Calculated properties

Crystal & Space group & Case & Functional & Remark & Result & measured \\
\hline
monoclinic ordered Sn$_{0.2}$Ge$_{0.8}$Te & Cm, monoclinic & - & vdW-DF & - & formation energy -0.17 eV/atom & - \\
monoclinic ordered Hf$_{0.5}$Ti$_{0.5}$Se$_2$ & C2/m, monoclinic & 2D sheet, 1L & LDA & - & work function 5.57 eV & - \\
cubic Ru$_3$Pt & Pm$\bar{3}$m, cubic & (111) face, 8.8 Å thin film & PBEsol & - & surface energy 2.62 J/m2 & - \\
monoclinic ordered In$_{0.4}$Al$_{0.6}$Sb & Cm, monoclinic & lead substitutional on indium (site 1 of 2), 1-in-6 replacement & PBE & doubtful & net spin moment of the cell 0.144 μB; largest spin moment on one atom 0.014 μB & - \\
In4Sb3As & P-43m & - & r2SCAN & - & lattice constant a 6.451 Å & - \\
tetragonal Pd$_5$PtGa$_2$ & I4/mmm, tetragonal & - & MACE-MPA-0 (machine-learned potential) & - & shear modulus (Hill average) 49.64 GPa; Young's modulus (Hill average) 133.7 GPa; highest zone-centre vibration of the computed cell 224.8 cm⁻¹; Poisson's ratio (Hill average) 0.347; longitudinal speed of sound in a polycrystal 4.246 km/s; transverse speed of sound in a polycrystal 2.056 km/s & - \\
tetragonal KLaHf$_2$O$_6$ & I$\bar{4}$2m, tetragonal & - & SevenNet-l3i5 (machine-learned potential) & - & formation energy -3.28 eV/atom & - \\
monoclinic Bi$_3$SbTe$_6$ & Pm, monoclinic & 2D sheet, number of layers: 2 & LDA & - & electron affinity 4.67 eV & - \\
orthorhombic ordered W$_{0.5}$Mo$_{0.5}$Te$_2$ & Pmma, orthorhombic & 2D sheet, number of layers: 2 & r2SCAN+rVV10 & - & calculated band gap 1.07 eV & - \\
orthorhombic ordered TaAs$_{0.5}$P$_{0.5}$ & Imm2, orthorhombic & (100) face, 5.0 Å thin film & PBEsol & - & mean distance to the nearest neighbour 2.475 Å; distance between the film's outermost nuclei 3.740 Å; shortest distance between two atoms 2.347 Å & - \\
monoclinic Si$_4$GeC & Pm, monoclinic & gallium substitutional on silicon (site 7 of 8), 1-in-24 replacement & GFN1-xTB (tight binding) & - & density of states within about 0.4 eV of the Fermi level 0.254 states/eV per atom & - \\
dhcp Al & - & (10$\bar{1}$0) face, 4.9 Å thin film & r2SCAN & doubtful: it includes the strain energy of another functional's geometry & surface energy 0.87 J/m2 & Al (Fm-3m): mean surface energy 0.98 J/m² \\
orthorhombic Ag$_2$CuSn & Pmmn, orthorhombic & - & PET-MAD-S 1.6 (machine-learned potential) & - & volume 17.3 Å³/atom & - \\
monoclinic Pd$_2$IrNiSi$_8$ & P2/m, monoclinic & - & PET-OMat-S (machine-learned potential) & doubtful: it relaxed to a cell whose proportions differ from the given one's by over 8% & shear modulus (Hill average) 28.57 GPa; Young's modulus (Hill average) 80.16 GPa; highest zone-centre vibration of the computed cell 390.6 cm⁻¹; Poisson's ratio (Hill average) 0.403; longitudinal speed of sound in a polycrystal 5.320 km/s; transverse speed of sound in a polycrystal 2.145 km/s & - \\
SiO2 & Cc & - & HSE06@PBE & - & calculated band gap 7.36 eV & SiO2 (amorphous, fused silica): band gap 9.0 eV (298 K) \\
rhombohedral Na$_3$AgO$_2$ & R$\bar{3}$c, rhombohedral & - & PBE & - & density 3.492 g/cm³; mean distance to the nearest neighbour 2.200 Å; lattice constant a 6.878 Å; lattice constant c 14.54 Å; mean distance from Ag to its 2 nearest neighbours 2.030 Å & - \\
α-MoB$_2$ & - & (10$\bar{1}$1) face, 10.2 Å thin film & PBEsol & - & surface energy 1.26 J/m2 & - \\
monoclinic Al$_6$PSb$_2$As$_3$ & Pm, monoclinic & - & PET-OMat-S (machine-learned potential) & - & formation energy -0.35 eV/atom & - \\
cubic SrTiO3 & Pm-3m & Fe substituting for Ti, 1 in 8 & PBE & doubtful: it includes the strain energy of another functional's geometry & substitution energy 6.12 eV & - \\
monoclinic AlGa$_7$As$_4$Sb$_4$ & Pm, monoclinic & - & PBEsol & - & volume 25.6 Å³/atom & - \\
ordered HfTe$_{1.5}$S$_{1.5}$ & - & neutral hafnium vacancy (7-fold site) in a sheet, +1% equibiaxial in-plane strain on a 32-atom cell, with the pure elements as reservoirs & PBEsol & - & formation energy 4.39 eV & - \\
tetragonal Zr$_2$Ir & I4/mcm, tetragonal & (101) face, 8.5 Å thin film & PBEsol & - & work function 3.79 eV & - \\
YScAlN3 & P3m1 & (11-20) surface, 6.4 Å film & PBEsol & - & electron affinity 2.06 eV & - \\
orthorhombic ordered Si$_{0.5}$Ge$_{0.5}$ & Pnma, orthorhombic & (001) face, slab thickness 10.3 Å, H-passivated & HSEsol & - & calculated smallest direct gap 1.271 eV & - \\